r²SCAN predicts that Heusler MnNi2Sn in Fm-3m has an electronic density of states near the Fermi level (within about 0.2 eV) of 0.508 states/eV per atom, an average electron speed at the Fermi level of 5.749 10⁵ m/s, a spin polarisation in the vicinity of the Fermi level of -24.15 % and a largest local spin magnetic moment μ_spin of 3.790 Bohr magnetons.